| Crystal | Symmetry | System | Functional | AMSET-calculated electron mobility μe at 600 K [cm²/Vs] | Second-best-axis μn at 600 K computed with AMSET [cm²/Vs] | Relative contribution of polar optical phonons to electron scattering in the pure crystal at 600 K [%] | Polar optical phonon scattering rate of electrons in the pure crystal at 600 K [per ps] | Electron mobility at n = 10¹⁹ cm⁻³ and 600 K (AMSET) [cm²/Vs] | σ (AMSET, ne = 10¹⁹ cm⁻³, T = 600 K) [S/cm] |
|---|---|---|---|---|---|---|---|---|---|
| ScInTe3 | No. 160 | temperature: 600, bands: hse06, carriers: electrons, doping: 19 | AMSET without the carriers' screening of phonons (r2SCAN's bands fitted to HSE06's, with spin-orbit coupling) | 31 | 32 | 92 | 109.6 | 27 | 44 |